DFT results

compound  symmetry  system  functional  remark  result
ordered Mg0.5Zn0.5Se  P3m1, trigonal  neutral interstitial Mg (Mg_i), 36-atom supercell, referenced to the pure elements  DFT (LDA)  doubtful: it includes the strain energy of another functional's geometry  E_form 1.61 eV
Sc4In2GaAlN8  Cm, monoclinic  -  WC  -  ΔH_mix relative to Sc4In3AlN8 (Cm) and Sc4Ga3AlN8 (Cm) 5.741 meV/atom
Ga6N3P2As  P3m1, trigonal  substitutional Mg on the Ga site (MgGa) (site 1 of 6), with 5.56% magnesium  PBEsol+D3(BJ)  -  average DOS within approximately ±0.4 eV of the Fermi level 0.101 states/eV per atom
B2Al2AsPSb2  R3m  -  DFT-PBEsol  -  volume 19.9 Å3/atom